First-principles data

When SiFI* -> SiF* + I* on δ-Ni<sub>2</sub>Si(100) with Ni termination, in the b < a < c setting is calculated with harmonic transition-state theory on optB88-vdW//rev-vdW-DF2 (remark: the same calculation in rev-vdW-DF2 missed its lab check on barriers; the saddle is mainly another motion than the bond's breaking), the common logarithm of the rate constant of the back reaction in s⁻¹ per site, at 300 °C and unit coverages is 7.7.
When *MoO<sub>2</sub>Br → *MoO<sub>2</sub> + *Br on t-MoSi<sub>2</sub>(112) (tetragonal phase, Si-terminated) is calculated with rev-vdW-DF2, the Mo-Br bond length in the transition state (breaking bond) is 2.94 angstrom, the imaginary frequency of the transition state (magnitude, rigid slab) is 46 cm⁻¹, the Q<sub>ads</sub>^TS (Bader, net) is -1.92 e and the ZPE difference between transition state and initial state is -0.01 eV.
We ran B2GP-PLYP-D3(BJ)//ωB97X-D3(BJ) on the gas-phase dissociative ionization e⁻ + InS → In + S⁺ + 2 e⁻ (remark: not checked against measurements) and found that its E<sub>th</sub> (thermochemical, 0 K) is 13.30 eV.
We ran r2SCAN meta-GGA on interstitial H (charge 0; as H on metal; nearest metals Zn at 1.7 Å, Zn at 1.8 Å, Zn at 2.1 Å, Zn at 3.0 Å and Zn at 3.1 Å) in amorphous indium-zinc oxide (1:5 In:Zn) (remark: not checked against measurements; a learned potential made the glass; the structure isn't a minimum in HSE06; this form is never the stable one in HSE06) and found that its standard deviation of the full EPR spectrum due to In, Ga and H hyperfine splittings is 8.3 mT, its RMS field spread σ<sub>B</sub> of the whole In, Ga and H EPR hyperfine pattern about its center of gravity (largest single-nucleus contribution excluded) is 2.3 mT and its participation ratio (PR) of the spin density as a fraction of a roughly 150-atom cell is 0.086.
We ran PBEsol (partly with r2SCAN force constants) + T-matrix and Boltzmann transport on Si-site Ag in 3C-SiC (F-43m) (charge q = 0, 2S = 3, n<sub>def</sub> = 1×10²⁰ cm⁻³, T = 300 K, BTE-RTA) (remark: the same calculation in r2SCAN missed its lab check; leaves out scattering by the defect's spin or reorientation; may not be converged in the phonon mesh; from a small supercell, whose images affect the defect strongly) and found that its phonon frequency at 50% thermal conductivity accumulation is 3.2 THz and its phonon mean free path at 50% cumulative thermal conductivity is 230 nm.
When the product complex of the gas-phase protolysis Mo(CH2CHCH2)Cp(CO)2 + HCl → MoCpCl(CO)2 + CH3CHCH2 (singlet state) is calculated with ωB97X-D3(BJ), the separation of the hydrogen and carbon atoms between which the reaction forms a bond is 1.10 angstrom and the MBO of the H–C bond that forms in the reaction is 0.97.
When the gas-phase ion-pair formation e⁻ + NiCl2(thf) → NiCl(thf)⁺ + Cl⁻ + e⁻ (thf: tetrahydrofuran) is calculated with ωB97M-V//ωB97X-D3(BJ) (remark: not checked against measurements), the E<sub>th</sub> (thermochemical, 0 K) is 7.21 eV.
When a Si dangling bond (backed by two Si and one Ge) near the interface of HfO2/SiO2 on Si0.75Ge0.25(001) strained to Si (0.4 Å into the Si0.75Ge0.25 from interface 1, the upper (001) face of Si0.75Ge0.25 against SiO2, total charge +1, reaction: Si-H + H in a bond of the channel → bare Si + H2) is calculated with HISS (remark: one path at one site in one model; the same calculation in HSE06 missed its lab check), the activated-complex energy relative to an isolated uncharged dangling bond, H<sub>2</sub> in vacuum and a hole at the Si<sub>0.75</sub>Ge<sub>0.25</sub> valence-band top is 0.58 eV and the ΔE of the final state (reference: dangling bond alone at q = 0, free H<sub>2</sub>, one hole at the Si<sub>0.75</sub>Ge<sub>0.25</sub> VBM) is -0.01 eV.
We ran HSE06 hybrid DFT on near-interface H interstitial in SiO<sub>2</sub>/Si(110) (5.2 Å inside a-SiO<sub>2</sub> from interface 2, coordinated by 1 O (q = +1) or 1 Si (q = -1)) (remark: one site in one model; a lower state of another sort isn't counted; this method missed its lab check) and found that its spacing of the (q/q−1) and (q+1/q) charge transition levels, U_eff = ε(q/q−1) − ε(q+1/q), at q = 0 is -1.05 eV.
We ran r2SCAN-D4/SMD//B3LYP-D4 with no outer waters on the aqueous equilibrium [TeO(OH)5]⁻ + C6H6O2 ⇌ [TeO(C6H4O2)(OH)3]⁻ + 2 H2O (ligand, in any protonation state: catecholate) (remark: not checked against measurements, and ωB97M-V/SMD's mean absolute error on binding constants is 8.1 log units) and found that its log K at 25 °C is 5.8.
We ran r2SCAN + Landauer transport on the fcc Cu(111) / Lu-terminated C15 Al2Lu(111) junction (stack order bottom → top, 13:3 coincidence-lattice match, strained by at most 1.7%, twist angle 16° between consecutive crystals' close-packed rows) (remark: this method missed its lab check on sharp joins of pure metals; an idealized interface; it has moments that may be an artifact) and found that its specific resistance (resistance × area) is 1.36 fΩ m², its mean electron reflection probability for incidence from the lower Cu is 67.4 %, its averaged electron reflection probability from the overlying Al<sub>2</sub>Lu side is 31.1 % and its Landauer–Büttiker conductance per unit area is 0.3621 ×10¹⁵ S/m².
When Si at the coincidence interface of Cu(111) with Ta-terminated WC-type TaN(0001) (one solute atom per 0.66 nm², matched at 4:3 surface cells, rotated by 30°, TaN strained by -0.6% and -0.6%) is calculated with DFT (PBEsol) (remark: the same calculation in r2SCAN missed its lab check; an idealized interface, with no sites tried inside the TaN; the conductor would break within itself first), the solute-induced change in the work of separation per solute atom in the Rice-Wang model, solute on the Cu side after fracture (negative = embrittling) is 0.10 eV.
When polar o-Hf<sub>0.5</sub>Zr<sub>0.5</sub>O<sub>2</sub> with 18.8% of the cations replaced by Ce (fully relaxed, one Hf<sub>13</sub>Zr<sub>13</sub>Ce<sub>6</sub>O<sub>64</sub> special quasirandom structure (SQS), single-domain, x_1 along the long axis and x_3 along P, with P referenced to fluorite) is calculated with DFT-LDA (remark: not checked against measurements), the d33 is -3.0 pm/V, the d31 is 1.0 pm/V, the d32 is -2.0 pm/V, the d15 is 0.2 pm/V, the d24 is 10.0 pm/V and the piezoelectric strain coefficient d33,f of a laterally clamped film, along c is -3.50 pm/V.
We ran scalar-relativistic r2SCAN on an isolated pair of neutral Y and Lu atoms (lowest electronic state found, classical scattering by the repulsive part of the potential, by centre-of-mass energy) (remark: not checked against measurements) and found that its diffusion cross section at 100 eV is 4.96 Å², its diffusion cross section at 300 eV is 3.19 Å², its diffusion cross section at 1000 eV is 1.81 Å² and its diffusion cross section at 3000 eV is 1.01 Å².
When the reaction 1/2 O2(g) → O(surface) on initially clean Al(100) after adsorption of 3.1 O atoms per nm² (1.27 nm² surface cell) is calculated with r2SCAN+rVV10 (remark: this method missed its lab check; a rebuilt layer, which a real surface needn't reach), the average reaction energy from zero to this coverage is -4.66 eV and the average reaction energy from 0.8 per nm² to this coverage is -4.85 eV.
We ran RPBE//r2SCAN+rVV10 on the reaction N-H* + RuO4 → N-RuO3(OH)* on NH-terminated TiN(111) (a full NH monolayer on the sites of the next N layer) (0.93 nm² supercell) (remark: not checked against measurements; a structure isn't fully relaxed; other bonds change too) and found that its ΔE, separated reactants → adsorbed products, annealed surface is -1.79 eV.
When the reaction Pt(CH3)(Cp)* → Pt(CH3)* + (Cp)* on Si-terminated PtSi(011) (axes b < a < c) is calculated with RPBE//rev-vdW-DF2 (remark: the surface itself rearranges), the transition-state energy relative to the adsorbed reactant is 0.07 eV.
When a Ge atom (bonded to 2 Si at 2.39 to 2.46 Å and 1 Ge at 2.53 Å; 0.0 Å from the defect's centre; 0.3 Å into the Si0.5Ge0.5 from the interface) at a Ge dangling bond (backed by two Si and one Ge) (charge -1; 0.3 Å into the Si0.5Ge0.5 from the interface) in a stack of SiO<sub>2</sub>/Si<sub>0.5</sub>Ge<sub>0.5</sub>(001) with the substrate at its relaxed lattice constant is calculated with HSE06 ΔSCF (remark: atoms' shifts narrowly missed their lab check; one small model of the interface; the alloy is an ordered stand-in), the ΔBE(Ge 2p) vs. the interior average of defect-free Si<sub>0.5</sub>Ge<sub>0.5</sub> is -1.26 eV.
We ran ωB97X-D3(BJ) on the protonolysis reaction ZrF<sub>4</sub>(g) + N<sub>2</sub>H<sub>4</sub>(g) → Zr(NH<sub>2</sub>NH)F<sub>3</sub>(g) + HF(g) and found that its entropy of reaction at 298 K and 1 bar is -7.9 J/(mol K) and its reaction zero-point energy change ΔE<sub>ZPE</sub> is -7.8 kJ/mol.
When HfO<sub>2</sub> with the monoclinic P21/c crystal structure (in-plane lattice fixed to the polar phase's (101) plane at -1% biaxial strain, most stable orientation of this phase) is calculated with r2SCAN+rVV10 (remark: the monoclinic phase is strongly distorted), the Hf effective coordination number is 6.0, the average bond length of Hf is 2.100 angstrom, the O effective coordination number is 3.1 and the average bond length of O is 2.103 angstrom.
We ran PBE0-D3(BJ) on the gas-phase reaction SbH2(tBu) → SbH + isobutane and found that its transition-state imaginary wavenumber (magnitude) is 1096 cm⁻¹, its breaking Sb-H bond length in the transition state is 1.740 angstrom, its breaking Sb-C bond length in the transition state is 2.538 angstrom and its C-H distance of the forming bond at the TS is 1.506 angstrom.
We ran HISS on a regular Ga-O bond near the interface of amorphous HfO2 on amorphous InGaZnO4 (1.4 Å into the amorphous InGaZnO4 from interface 2, total charge 0, reaction: among the atoms of Ga-O + H2, a step that breaks Ga-O and H-H and forms Ga-O, In-H, Zn-O and O-H) (remark: one path at one site in one model; a more direct path may be much lower; not checked against measurements) and found that its forward reaction barrier is 1.03 eV and its activation energy of the reverse reaction is 1.21 eV.
We ran rev-vdW-DF2 on Cu(hfac)(vtms) adsorbed on Al-terminated θ-CuAl2(001) precovered with 15.9 Al per nm² (1.83 nm² cell, hfac: hexafluoroacetylacetonate, vtms: vinyltrimethylsilane, SiC5H12) (remark: this method missed its lab check on clean surfaces; the surface itself rearranges; a bond is so stretched that an adsorbate may be little more than its pieces; an adsorbed state may be short-lived; it may split as it lands) and found that its adsorption energy ΔE<sub>ads</sub> (exothermic negative) is -2.91 eV and its change in adsorption energy relative to the clean surface (positive = weaker binding) is 0.45 eV.
When polar orthorhombic HfO<sub>2</sub> containing Si on 3.12% of cation sites and uncompensated V_O on 1.56% of O sites (unstressed, one Hf<sub>31</sub>SiO<sub>63</sub> SQS, uniform polarization inversion, polar → tetragonal → reversed polar) is calculated with DFT-LDA (remark: not checked against measurements), the polarisation switching barrier is 57.7 meV per formula unit, the ΔE between final and initial polarization states, E<sub>final</sub> − E<sub>initial</sub>, with dopants kept on their original sites is 14.5 meV per formula unit and the spontaneous polarisation along c, taken as half the switched charge is 53.6 μC cm⁻².